Calculated properties

Calculations on rhombohedral Ta7Pt6 (space group No. 166) (under uniaxial strain of -1.5% in the [11-20] direction) with EAM (force field) yield a V/N of 17 Å^3/atom.
Calculations on orthorhombic Lu3ZrAs4 (space group No. 65) with DFT (PBEsol) yield a θ_D from elastic constants of 322.6 K.